* monoclinic CBrF$_3$ (P2$_1$/c): HSE06 computed least direct gap 6.52 eV
* orthorhombic FeNdO$_3$: r2SCANh (remark: 4f levels left out) computed least direct gap 3.08 eV, computed band gap with spin-orbit coupling 3.07 eV [experiment: optical gap = 2.06 eV (orthorhombic)]